When LiFeAlH6 [P63, hexagonal] is calculated with r2SCAN, the cell volume per atom is 7.8 Å3/atom.
When the (1 1 0) facet of ScMo2O6 [P42/mnm, tetragonal] is calculated with r2SCAN, the surface energy σ is 0.94 J m⁻².
When 8H-SiC [P63mc] is calculated with GW (G0W0@HSE06), the theoretical band gap Eg is 3.22 eV. When SiC (P63mc) is measured, the band gap is 2.86 eV (8H, indirect, exciton gap).
When LiBa2Fe2N3 [C2/c] is calculated with r2SCAN, the net magnetization is 0.00 μB per atom.
When the (100) surface of Li5TiAs3 [C2/c] is calculated with r2SCAN, the IP is 4.23 eV.
We ran r2SCAN on Cu12SnVAs2S16 [I-42m, tetragonal] and found that its G is 29 GPa and its Young's modulus is 79 GPa.
When CaSiP2 [I-42d, tetragonal] is calculated with r2SCAN, the theoretical band gap Eg is 1.64 eV.
We ran r2SCAN+rVV10 on LiBi [P4/mmm] and found that its cell volume per atom is 23.6 Å3/atom.
We ran r2SCAN+U on TlMnF6 [P-1, triclinic] and found that its ρ is 5.56 g/cm³ and its E_hull (compound itself excluded from the hull) is 24 meV/atom.
When the (001) surface of Ca2CrNbO6 [P21/c] is calculated with r2SCAN, the surface energy σ is 1.42 J m⁻².
We ran r2SCAN on the (010) surface of Sm3Co2Ge3 [Cmcm] and found that its surface energy σ is 0.85 J m⁻².
When Sr2(O2)F2 [C2/m, monoclinic] is calculated with HSE06, the theoretical band gap Eg is 5.83 eV.
We ran HSE06 on CaB4O6F2 [P-1, triclinic] and found that its theoretical direct band gap is 7.99 eV.
When the (0 0 1) facet of ZnTi6N4 [Cmcm, orthorhombic] is calculated with r2SCAN, the surface energy σ is 2.18 J m⁻².
When Si2BP [I-42d, tetragonal] is calculated with r2SCAN, the ρ is 2.67 g/cm³, the E_hull (compound itself excluded from the hull) is 38 meV/atom and the cohesive energy per atom is 4.93 eV per atom.
We ran PET-MAD, by classical dynamics on K2CaI4 [Pbam] (temperature: 800) and found that its linear thermal expansivity α averaged over 300–800 K in MD with a foundation potential is 48.9 10⁻⁶/K.